Computed values

clean (110) facet of W, reaction HfI4 → HfI3* + I* at a full inhibitor layer of aniline (bound by aniline → C6H6N* + ½ H2; 2.7 per nm²), less one molecule per cell,, 1.48 nm² surface unit cell by optB88-vdW//r2SCAN+rVV10 (remark: not checked against measurements) -> ETS relative to the separated reactants -1.59 eV, transition-state energy relative to the adsorbed state 0.67 eV, ETS(inhibited) − ETS(uninhibited), each at its best site 2.88 eV